Computed values

## ZrPtS4 (P2/m, No. 10)
r2SCAN+D3(BJ) results
calculated band gap: 0.9 eV

## La2Mo2C3 (C2/m), +1.5% biaxial strain in the (100) plane
SevenNet-0 (machine-learned potential) results
volume: 17 Å³ per atom

## RhNi5Cu4 (P4/mmm, No. 123)
SOGGA results
volume: 11 Å³ per atom

## orthorhombic MnAl6
TM results
density of states within about 0.4 eV of the Fermi level: 0.341 states/eV per atom

## Rb2SnSe2O8 (R-3m)
GGA-PBEsol results
volume: 16 Å³ per atom

## MnFe4Pd2Ni (P4/mmm, No. 123), uniaxial strain ∥ [100]: -1.2%
r²SCAN results
lattice constant c: 14.70 Å
density: 8.828 g/cm³
mean distance to the nearest neighbour: 2.590 Å
shortest distance from Ni to its first shell of neighbours: 2.512 Å
longest distance from Ni to its first shell of neighbours: 2.667 Å
mean transverse strain: 0.320 %

## NaCl-type indium monophosphide, uniaxial strain ∥ [110]: +0.8%
HSE03 results
density of states within about 0.2 eV of the Fermi level: 0.457 states/eV per atom
mean Fermi velocity: 7.808 10⁵ m/s

## CoAg4Cu3 (P3m1), +1.5% biaxial strain in the (10-10) plane, other dimensions held
GGA-PBEsol results
density of states within about 0.2 eV of the Fermi level: 0.515 states/eV per atom
spin polarisation near the Fermi level: -41.98 %
largest spin moment on one atom: 1.800 μB
energy relative to the unstrained cell: 5.394 meV/atom
mean in-plane stress, positive in tension: 4.189 GPa

## Ca3Zn3Hg (Imm2, No. 44)
HSE results
volume: 26 Å³ per atom

## B7N3As2Sb2 (R3m, No. 160)
r²SCAN results
density of states within about 0.4 eV of the Fermi level: 0.094 states/eV per atom

## HfGeSe4 (I41/a, No. 88)
SevenNet-l3i5 (machine-learned potential) results
bulk modulus: 71 GPa

## BaSrCl4 (P4/mmm)
GAM results
volume: 32 Å³ per atom

## Hf3TiCu2 (Amm2, No. 38)
PBEsol+DMFT results
largest lasting moment of a d shell in the paramagnet: 0.083 μB
largest instantaneous moment of a d shell: 1.632 μB
mass enhancement of the quasiparticles: 1.044

## InB3N4 (Amm2, No. 38), +1.5% isotropic strain within the (010) plane
mTASK results
hole mass (harmonic mean over directions): 0.689 m_e

## Mn3Si (Fm-3m)
HSE results
remark: doubtful: the run may have ended in a false, metastable or unconverged electronic or spin state
magnetic moment: 0.8 μB per atom

## NpNi2Ge2 (P4/mmm, No. 123), uniaxial strain ∥ [001]: +1%
GGA-PBEsol results
density of states within about 0.4 eV of the Fermi level: 1.796 states/eV per atom
largest spin moment on one atom: 3.564 μB

## HfPtSe3Te (Cm), at 1.5 GPa
r2SCAN+rVV10 results
volume: 24 Å³ per atom

## VOCl, sheet
HSEsol results
remark: doubtful: this k-mesh is coarse for a metal
ionization energy: 7.2 eV

## SnTe2 (tin ditelluride) (P63mc, No. 186)
r2SCAN+rVV10 results
density: 6.515 g/cm³
mean distance to the nearest neighbour: 2.971 Å
lattice constant a: 4.162 Å
lattice constant c: 12.71 Å
mean distance from the Sn site to its 6 nearest neighbours: 2.974 Å

## Ta7V (Pmmm, No. 47), +0.8% isotropic strain within the (100) plane
PET-OMat-S (machine-learned potential) results
volume: 18 Å³ per atom

## Ti3Nb (Pmmn, No. 59), shear strain of +2.25% between the [100] and [010] directions
r²SCAN results
mean distance to the nearest neighbour: 2.758 Å
shortest distance from Ti to its first shell of neighbours: 2.748 Å
longest distance from Ti to its first shell of neighbours: 3.047 Å

## CoAu5 (Cmmm, No. 65)
N12 results
remark: not the ground state
formation energy: 0.1 eV per atom

## ScPd2Sb (Fm-3m)
GGA-PBEsol results
volume: 17 Å³ per atom

## BaAg2Ga3 (P6/mmm, No. 191)
LDA results
density of states within about 0.2 eV of the Fermi level: 0.348 states/eV per atom

## MgSnC2N4 (R-3m, No. 166)
r²SCAN results
bulk modulus: 78 GPa

## ZrTaVMoS8 (Pmm2)
HSE06+D3(BJ) results
volume: 18 Å³ per atom

## Mn5GaAl4 (P4/mmm, No. 123)
r2SCAN+SOC results
density of states within about 0.2 eV of the Fermi level: 0.525 states/eV per atom
largest spin moment on one atom: 3.346 μB
largest orbital moment on one atom, in size: 0.013 μB

## UCo2Ge2 (I4/mmm, No. 139), (001) in-plane biaxial strain of +2.4%, no out-of-plane cell relaxation
GGA-PBEsol results
density of states within about 0.2 eV of the Fermi level: 1.794 states/eV per atom
spin polarisation near the Fermi level: 68.06 %
largest spin moment on one atom: 1.707 μB
energy relative to the unstrained cell: 16.57 meV/atom
mean in-plane stress, positive in tension: 7.104 GPa

## Cu2RhCo4Ni (P4/mmm), on the lattice of Ir2RhCo4Ni
vdW-DF-C09 results
calculated band gap: 0.0 eV

## Mg5Zr3 (I4/mmm)
MACE-MPA-0 (machine-learned potential) results
shear modulus (Hill average): 33.66 GPa
Young's modulus (Hill average): 86.20 GPa
elastic constant C11: 83.38 GPa
elastic constant C12: 61.58 GPa
elastic constant C13: 51.75 GPa
elastic constant C33: 91.72 GPa

## Ca2PdAu3In2 (P3m1, No. 156)
LDA results
calculated band gap: 0.0 eV

## Ni7Pd2 (P-31m, No. 162)
MACE-MPA-0 (machine-learned potential) results
remark: without LO-TO splitting
highest zone-center phonon: 255 cm⁻¹